Simulation summary

HSE06 + Boltzmann transport with a constant mean free path gives BaCu6As2 (P4/mmm) (crystal structure from r2SCAN) (remark: the same calculation in r2SCAN missed its lab check) an ordinary low-field Hall coefficient RH for B ∥ a at 295 K (negative for electrons) of 6.14 ×10⁻¹⁰ m³/C, a RH (ordinary, B → 0, B ∥ c, T = 295 K, negative if electron-like) of -3.51 ×10⁻¹⁰ m³/C and an orientationally averaged weak-field ordinary Hall coefficient at 295 K of 2.92 ×10⁻¹⁰ m³/C. HSE06 ΔSCF on r²SCAN geometries gives bismuth substituting for zinc (Bi_Zn) in ZnO (charge +1, atom: Zn with 4 O at 1.94 to 2.00 Å, 3.3 Å from the defect) (remark: such values missed their lab check, which had only other elements) a Zn 2p core-level shift relative to the perfect crystal of 0.50 eV. HSE06-D3(BJ)//r²SCAN+rVV10 predicts that methoxytrimethylsilane adsorbed on amorphous Al2O3 with 7.2 OH per nm² (1.11 nm² cell) (remark: not checked against measurements; one patch of a glass that a learned potential made; the slab has a lower form) has a molecular adsorption energy, E(surface + molecule) − E(surface) − E(molecule) of -1.17 eV. r²SCAN+rVV10 gives the reaction SiH2Cl2(g) → SiH2Cl* + Cl* (dissociative adsorption; SiH2Cl goes to the C atom and Cl to the Si atom) at an atom of a step's edge and a top atom bonded to it (bare C and bare Si) on bilayer-stepped 4H-SiC(0001), otherwise H-saturated (surface supercell of 2.62 nm²) a ZPE shift of the initial-state adsorption energy (before reaction) of 0.01 eV and a zero-point energy correction to the reaction energy from the separated reactants to the product of 0.08 eV.